Task: estimate the r2SCAN+rVV10//rev-vdW-DF2 result for RuH(PF$_3$)/Ru(0001) (remark: the same calculation in rev-vdW-DF2 missed its lab check; a bond is so stretched that an adsorbate may be little more than its pieces; a ligand is bound by another atom than usual).
Answer: reaction energy to form it from solid ruthenium and gaseous HF, PH$_3$ and H$_2$ -2.81 eV

Task: estimate the HSE06 (relaxed in HSE06) result for interstitial oxygen in amorphous InGaZnO$_4$ quenched at 270 K/ps (at a site where it rests at charge 0 as a peroxide ion, with O bonded to Ga at 1.84 Å, Zn at 2.01 Å, and O bonded to In at 2.13 Å, Fermi level at the conduction band minimum, against ½O2) (remark: a learned potential made the glass; not checked against measurements, and a related check on crystals missed; one site in one model; a lower form of another sort isn't counted).
Answer: E$_{form}$, charge state -1 0.32 eV

Q: What does r2SCAN+rVV10//rev-vdW-DF2 give for Cp adsorbed on Mo(110) precovered with 11.4 O per nm² (1.75 nm² cell) (remark: the same calculation in rev-vdW-DF2 missed its lab check on clean surfaces; the layer has a lower arrangement that the search missed)?
A: The energy of formation from CH$_4$(g) and H$_2$(g) is 4.92 eV.